According to DFT (r2SCAN), δ-NbNi$_3$ (T = 600 K) has a third-order force as a percentage of the second-order force for classical thermal displacements of 20, a four-phonon share of heat-carrying phonon scattering in per cent of 18 and a wave-like tunneling share of κ$_L$ in percent of 5.

According to DFT (r2SCAN), In$_3$GeO$_6$ (space group Cmc2$_1$, #36) (T = 300 K) (remark: metallic, and in good metals electrons carry most of the heat; the lattice part leaves out scattering by electrons, so may be too high) has a κ$_e$ (Wiedemann–Franz, 300 K) of 23 W/(m K), a lattice thermal conductivity (k$_L$) of 3.5 W/(m K), an isotope-pure lattice thermal conductivity (LTC) of 3.5 W/(m K), a polycrystalline lattice thermal conductivity (100 nm grain size) of 2.5 W/(m K), a lattice heat diffusivity of 1.3 mm²/s, a volumetric specific heat at constant volume of 2.61 MJ/(m³ K) and a specific-heat-weighted anharmonic phonon linewidth in percent of frequency of 3.5.

At the r2SCAN with spin–orbit coupling level, p-type transport in SrYAgSe$_3$ (space group Cmcm, #63) shows a Seebeck coefficient at 600 K and a carrier concentration of 1e+18 cm⁻³ of 583 μV K⁻¹, a Seebeck coefficient at 600 K and a carrier concentration of 1e+19 cm⁻³ of 388 μV K⁻¹, a Seebeck coefficient at 600 K and a carrier concentration of 1e+20 cm⁻³ of 210 μV K⁻¹ and a Seebeck coefficient at 600 K and a carrier concentration of 1e+21 cm⁻³ of 78 μV K⁻¹.

At the r2SCAN and r2SCAN+rVV10 level, InSnO2F (space group P4mm) shows a highest polar LO phonon frequency of 646 1/cm.

According to r2SCAN with spin–orbit coupling, p-type transport in Sb$_2$SeS$_2$ (space group C2/m, #12) (remark: The undoped crystal's own electrons and holes change the coefficient by 10 μV/K or more up to 10¹⁸ per cm³ at 900 K, and the second set's often at heavier doping and lower temperature too. Those values hang on the gap, and on giving electrons and holes the same relaxation time. r2SCAN usually makes a gap too narrow. HSE06 gives these bands a gap of 1.36 eV) has a Seebeck coefficient at 300 K and a carrier concentration of 1e+18 cm⁻³ of 508 μV K⁻¹, a Seebeck coefficient at 300 K and a carrier concentration of 1e+19 cm⁻³ of 313 μV K⁻¹, a Seebeck coefficient at 300 K and a carrier concentration of 1e+20 cm⁻³ of 145 μV K⁻¹ and a Seebeck coefficient at 300 K and a carrier concentration of 1e+21 cm⁻³ of 70 μV K⁻¹.

At the r2SCAN with spin–orbit coupling level, Ba$_2$NF (space group R$\bar{3}$m, #166) (remark: The undoped crystal's own electrons and holes change the coefficient by 10 μV/K or more up to 10¹⁹ per cm³ at 900 K, and the second set's often at heavier doping and lower temperature too. Those values, of which some even have their sign reversed, hang on the gap, and on giving electrons and holes the same relaxation time. r2SCAN usually makes a gap too narrow. HSE06 gives these bands a gap of 1.89 eV) shows an undoped electrical conductivity over relaxation time along the a axis at 900 K of 0.025 ×10¹⁸ per Ω m s and an intrinsic c-axis conductivity per unit relaxation time (σ$_c$/τ) at T = 900 K of 0.023 ×10¹⁸ per Ω m s.

At the DFT (r2SCAN) level, Ba$_5$SrO$_6$ (space group C2/m, #12) shows a Ba-projected mean phonon frequency of 96 1/cm, a Sr-projected mean phonon frequency of 126 1/cm and an O-projected mean phonon frequency of 236 1/cm.

At the HSE06 with spin–orbit coupling level, holes in AgCd2AlS4 (space group I-42m) shows a Seebeck coefficient at 300 K and a carrier concentration of 1e+18 cm⁻³ of 733 μV K⁻¹, a Seebeck coefficient at 300 K and a carrier concentration of 1e+19 cm⁻³ of 535 μV K⁻¹, a Seebeck coefficient at 300 K and a carrier concentration of 1e+20 cm⁻³ of 340 μV K⁻¹ and a Seebeck coefficient at 300 K and a carrier concentration of 1e+21 cm⁻³ of 156 μV K⁻¹.